## Ir(EtCp) adsorbed on Ir(211)
rev-vdW-DF2 results
nearest-neighbour distance from adsorbate Ir to surface Ir: 2.54 angstrom
closest C(ads)–Ir(surf) contact: 2.19 angstrom
longest intra-adsorbate C-C bond length: 1.53 angstrom
intramolecular Ir–C bond length of the adsorbed species: 2.09 angstrom

## IrF4/IrAl(110) with mixed Al/Ir termination
rev-vdW-DF2 results
nearest-neighbour distance from adsorbate Ir to surface Ir: 2.50 angstrom
closest F(ads)–Al(surf) contact: 1.87 angstrom
intramolecular Ir–F bond length of the adsorbed species: 2.06 angstrom